Simulation summary

Task: estimate the r²SCAN on r²SCAN+rVV10 geometries result for the reaction Si-O + NH3 → Si-NH2 + H-O of one molecule with one Si-O bond in La2Si2O7 with an amorphous structure (at one 1.64 Å bond selected for low product energy, attacked Si coordinated by 4 O, leaving O by 1 Si and 2 La, its other bonds at 86° and 165° to the breaking bond) (remark: barely checked against measurements; a learned potential made the glass; other bonds change too; probably about 0.2 eV too low, to judge by coupled cluster on molecules; the search is unsure in glasses with a metal; includes the molecule's move from another atom, where it may react more easily).
Answer: activation energy Ea from the lowest-energy pre-reaction state at the bond 2.83 eV

Q: What does HSE06 give for a Ga vacancy near the SiO2 interface on both polar faces of GaN (in GaN, 6.0 Å from interface 1 (GaN (0001), Ga face, against SiO2), 4 N neighbours) (remark: one site in one model; the defect moves or rebonds away from this site; not converged with the cell's size; an unsure charge correction; this method missed its lab check; includes rebonding)?
A: The 1D configuration coordinate offset ΔQ, charge states +3/0 is 12.3 amu^½ Å.

Task: estimate the r²SCAN+rVV10 result for the band of the antisymmetric Ge-H stretch of GeH3 bonded to Ge (2 modes per cell) at the reacting site after the step Ge2H6(g) → GeH3* + GeH3* (at two bonded surface atoms (bare Ge and bare Ge)) on Si(110) slab with H atoms on the remaining surface sites (in-plane cell area of 1.3 nm²) (remark: the product may have lower forms).
Answer: mean internuclear distance r of the bonds taking part in the stretch 1.532 Å and longitudinal Cartesian force constant between the bonded atoms 15.5 eV/Å²

Q: What does G₀W₀@r²SCAN + r²SCAN relaxation energies give for the N_i defect in rhombohedral perovskite lanthanum aluminate (remark: a lower state may be missing; r2SCAN misplaces the host's 4f levels; a charge may not be stable; the host's gap may be too narrow; not converged with the cell's size; not checked against measurements)?
A: The (2+/+) level relative to the valence band maximum is 1.82 eV.

Q: What does r²SCAN + Kubo-Greenwood on PBEsol geometries give for randomly distributed substitutional Cl on Cu sites in copper (Fm-3m) (N_defects/N_sites = 12.0/100, static ions, directional average) (remark: the lattice partly rebuilt itself on relaxing; a cell changed shape, which a film might not allow)?
A: The ρ0 is 111 micro-ohm cm and the residual electrical resistivity normalized by defect concentration is 9.2 μΩ cm per % of sites.

Q: What does PBEsol ΔSCF on r²SCAN+rVV10 geometries give for a surface Y atom (bonded to 5 O, and to O of the adsorbate; 1.5 Å below the adsorbate-free surface's top heavy atom) beside reacted HCOOH (split into CHO2 (on Y) and H (on O)) on hydroxylated (111)-oriented slab of bixbyite Y2O3 with 3.1 bridged OH groups per nm² (adsorbate coverage of 0.52 per nm²) (remark: its lab check passed, but had no case like this; other products may be lower; less sure for a transition metal in a compound)?
A: The Y 3d5/2 binding energy shift relative to the substrate peak is 0.49 eV.

Task: estimate the HSE06 result for the (N_O–La_Hf) defect complex in o-hafnium oxide (Pca2_1) (charge-state-specific ground-state geometry) (remark: not checked against measurements).
Answer: (2+/+) level relative to the valence band maximum 1.83 eV, shift per unit pressure of the (+2/+1) defect level measured from the valence band edge, ET − EV 1 meV/GPa and d(EC − ET)/dp, +2/+1 level 8 meV/GPa

Task: estimate the PBEsol ΔSCF on r²SCAN+rVV10 geometries result for a Co atom (bonded to 5 C, and to Si of the surface; one of 2 alike) of intact adsorbed dicobalt hexacarbonyl tert-butylacetylene on clean (001) face of TiSi2 in the C54 structure (adsorbate coverage of 0.64 per nm²) (remark: not checked against measurements; the thin slab distorts; the surface is metastable, as it has a lower form; partly dissociated, with a bond stretched by over 18%; less sure for a transition metal in a compound).
Answer: core-level Co 2p3/2 binding-energy shift (relative to Co bonded to 5 C and Co in gaseous CCTBA, after adding the adsorbate-free surface's work function) -3.74 eV